Computed values

Y3Cu2Ag (space group P4/mmm) was studied in r2SCAN, where its formation energy equals -0.25 eV/atom.
BaAu2Al2 (space group I4/mmm) was studied in r2SCAN, where its density equals 8.28 g/cm³.